* In2AlP3 (No. 21), neutral V_P center (next to 1 Al and 3 In), 24-atom supercell, referenced to the pure elements: optB88-vdW (remark: doubtful: it includes the strain energy of another functional's geometry) defect formation energy 2.42 eV
* Ba2MgF6 (P-3m1), (10-10) surface, 14.9 Å film: SevenNet-0 (machine-learned potential) E_surf 0.59 J/m2
* Cr2Se2ClI (No. 25), S_I center, on 1 of 4 sublattice sites: rSCAN calculated maximum gap around the Fermi energy 0.235 eV, calculated HOMO-LUMO gap 0.235 eV
* CaNi4Au8 (No. 12), Cu_Au center (14-fold site), on 1 of 16 sublattice sites: r²SCAN+SOC (remark: doubtful: it includes the strain energy of another functional's geometry) energy of substitution 0.26 eV